DFT results

Crystal & Symmetry & Method & Remark & Result \\
\hline
NbCrAlC & P-6m2 & AM05 & - & density of states within about 0.2 eV of the Fermi energy 0.669 states/eV per atom \\
EuCa & P4/mmm & r2SCAN & not the ground state & average electron speed at the Fermi level 3.092 10⁵ m/s; largest local magnetic moment (spin contribution) 6.709 Bohr magnetons \\